Pt4Se3SO16 (Imm2) / r2SCAN meta-GGA / harmonic average of the effective mass of holes over crystal directions 2.652 m_e
K2SBr5Cl (I4mm) / r2SCAN meta-GGA (remark: doubtful) / harmonic average of the effective mass of holes over crystal directions 1.031 m_e
CaTi₂O₅ (P1̄, no. 2) / LDA+U (remark: doubtful) / harmonic average of the effective mass of holes over crystal directions 5.789 m_e
ordered ZrRhSb₀.₇₅As₀.₂₅ (P4̄3m, no. 215) / GAM / harmonic average of the effective mass of holes over crystal directions 0.440 m_e / VRH shear modulus G 60.83 GPa / E_VRH 157.1 GPa / maximum zone-centre phonon frequency ω_max of the modelled cell 215.3 cm⁻¹ / enthalpy of mixing ΔH_mix from the F4̄3m end members ZrRhSb and ZrRhAs 12.90 meV atom⁻¹ / Voigt-Reuss-Hill Poisson ratio ν_VRH 0.291